Compound & Space group & Functional & Formation enthalpy [eV atom⁻¹] \\
\hline
SmFe2Si2 & I4/mmm & r²SCAN & -0.56 \\
Ba3GeO5 & I4/mcm & HSE & -2.55 \\